DFT (PBEsol) predicts that the band of the Hf-Cl stretch of Cl bonded to Hf (one mode per cell) at the reacting site after the step B-O-H* + HfCl4 → B-O-HfCl3* + HCl (earlier: BCl3 binds at O-H and loses Cl as HCl, then H2O replaces the grafted group's Cl with OH, releasing HCl (twice)) on α-cristobalite SiO2(101) with 4.9 single silanols per nm² (1.6 nm² cell) (remark: not checked against measurements; the product may have lower forms; less sure, as it couples to atoms that were held; rough, from few k-points) has an absolute IR intensity A per cell (E ∥ surface, both directions summed) of 68 km/mol.